DFT results

Within DFT-HSE06, orthorhombic ordered Mg0.5Cd0.5CoF4 (space group Cmmm, #65) is found to have a largest magnitude of the magnetisation integrated over one Co-centred atomic sphere of 2.65 Bohr magnetons.
Within DFT-r2SCAN, ZrCuGa5 (space group P4/mmm) is found to have a distance between the nearest copper and gallium atoms of 2.49 angstrom, a distance between nearest gallium atoms of 2.64 angstrom and a distance between the nearest zirconium and gallium atoms of 2.88 angstrom.